Computed values

tetragonal Al2 Au1 Zr1 [P4/mmm] by PET-OMAD-S (machine-learned potential) => lowest zone-centre optic mode frequency (negative when imaginary) 90.91 cm-1
RuNiCuAl2 [I4mm], -1.2% uniaxial strain along [110] by AM05 => DOS within ~0.2 eV of EF 0.434 states/eV per atom
tetragonal Ni2 Si3 [I4/mmm] by PET-OMat-S (machine-learned potential) => V/N 12.3 Å³/atom
monoclinic Al3 As1 Ga1 N1 P2 [Pm] by GGA-PBEsol => V/N 18.0 Å³/atom